DFT results

Task: estimate the RPBE//rev-vdW-DF2 result for SiHCl3(ads) → SiCl3(ads) + H(ads) on Si-terminated tetragonal MoSi2(112), CO-precovered at 8.1 nm⁻² (surface cell area 1.24 nm²) (remark: the surface itself rearranges; the layer rearranges into a lower form than its reference; an adsorbed state may be short-lived; the layer has a lower arrangement that the search missed; counts from the reactant's rearranged layer; the top may be too high, as its layer is in a higher form than the reactant's; may include a further rebuilding of the surface; only an estimate, as no saddle converged; the reactant is unbound in this method, so this means little).
Answer: activation energy (Ea) relative to the adsorbed reactant state 0.75 eV

Task: estimate the optB88-vdW//rev-vdW-DF2 result for SiH3Cl(ads) → SiH3(ads) + Cl(ads) over O-precovered (13.4 per nm²) Ru/Si-terminated RuSi(110) of the CsCl type (surface cell area 0.97 nm²) (remark: the same calculation in rev-vdW-DF2 missed its lab check on clean surfaces' barriers; the surface itself rearranges; the layer rearranges into a lower form than its reference; it may split as it lands; the layer has a lower arrangement that the search missed; the barrier may be too high, as the path starts above the reactants' lowest state; counts from the reactant's rearranged layer; the top may be too high, as its layer is in a higher form than the reactant's; may include a further rebuilding of the surface).
Answer: activation energy (Ea) relative to the adsorbed reactant state 2.81 eV